{"formula": "ordered GeSe0.75Te0.25", "sg": "No. 6", "xc": "rev-vdW-DF2", "formation energy [eV/atom]": -0.2}
{"formula": "HfZrNi6B", "sg": "No. 99", "case": "on the lattice of HfZrIr6B", "xc": "DFT-PBE", "density of states within about 0.2 eV of the Fermi level [states/eV per atom]": 0.997}
{"formula": "CdMgCl4", "case": "sheet, +3.2% biaxial strain in its plane", "xc": "RPBE", "ionization energy [eV]": 8.1}
{"formula": "PtAgCuAl", "sg": "No. 47", "xc": "EAM (force field)", "remark": "doubtful: it relaxed to a cell whose proportions differ from the given one's by over 8%", "lowest optical phonon at the zone centre (negative if imaginary) [cm⁻¹]": 106.7}
{"formula": "cubic lanthanum aluminate", "sg": "No. 221", "case": "+4.5% biaxial strain in the (111) plane, other dimensions held", "xc": "GW (G0W0@PBE)", "calculated band gap [eV]": 4.4, "observed": "unstrained LaAlO3 (amorphous): band gap 5.6 eV"}
{"formula": "PtNi2Fe3", "sg": "No. 156", "xc": "DFT-PBE", "remark": "doubtful: it includes the strain energy of another functional's geometry", "formation energy [eV/atom]": 0.0}
{"formula": "CdSnMoO6", "sg": "No. 149", "xc": "vdW-DF-C09", "volume [Å³/atom]": 13}
{"formula": "CsCl-type PdMn", "xc": "SCAN", "largest spin moment on one atom [μB]": 4.005, "observed": "PdMn (P4/mmm): ordered moment 4.4 μB (for Mn, neutron diffraction)"}